DFT results

Formula & Space group & Functional & Energy of formation [eV/atom] \\
\hline
Gd$_{2}$Pt$_{6}$Al$_{2}$P & Amm2 & PBE+U & -1.06 \\